Computed values

According to r²SCAN-D4//ωB97X-D3(BJ), the ligand-exchange pathway from SiCl(CH₃)₃ + GeH₄ to SiHCl(CH₃)₂ + GeH₃CH₃ in the gas phase (remark: not checked against measurements) has a Δ_rH(298 K) of 26.6 kJ/mol.

According to r²SCAN+rVV10, Si_2O≡Si dangling bond near the interface in Si(001)/SiO₂/Hf₀.₅Zr₀.₅O₂ (0.5 Å into the Si from interface 4, the lower (001) face of Si against SiO2, total charge 0, reaction: Si• + H2 → Si-H + H) (remark: one path at one site in one model; the same calculation in HSE06 missed its lab check) has an energy of the separated products relative to the separated reactants of 0.99 eV.